Computed values

1. (10-10) LaCl3, reaction La(OCH3)* + Cl* + CH3OH(g) → La(OCH3)2* + HCl(g) at a top La atom (originally bonded to 8 Cl), 1.96 nm² supercell: r2SCAN+rVV10 (remark: not checked against measurements) ΔE_rxn for the ligand-uptake step 0.46 eV
2. HfF4(100) carrying one additional HfF4 formula unit, reaction Hf(HCOO)* + F* + HCOOH(g) → Hf(HCOO)2* + HF(g) at the added Hf atom (originally bonded to 6 F), 1.52 nm² supercell: HSE06-D3(BJ)//r2SCAN+rVV10 (remark: not checked against measurements) ΔE_rxn for the ligand-uptake step -0.52 eV
3. fluorinated monoclinic HfO2(-111) surface at a F coverage of 18.3 nm⁻², reaction Hf(HCOO)* + F* + HCOOH(g) → Hf(HCOO)2* + HF(g) at a top Hf atom (originally bonded to 6 F; already out on the surface, 6.3 Å from its lattice site), rebuilt surface structure, A_cell = 1.31 nm²: RPBE//r2SCAN+rVV10 (remark: not checked against measurements; includes a rearrangement of the surface; the surface has many rebuilt forms, and lower ones may exist; the surface is metastable, as it has a lower form) ΔE_rxn for the ligand-uptake step 0.16 eV
4. MnCl2(10-14), reaction Mn(SCH3)* + Cl* + CH3SH(g) → Mn(SCH3)2* + HCl(g) at a top Mn atom (originally bonded to 5 Cl), 1.58 nm² cell: ωB97M-V//r2SCAN+rVV10 (remark: not checked against measurements) ΔE_rxn for the ligand-uptake step 0.46 eV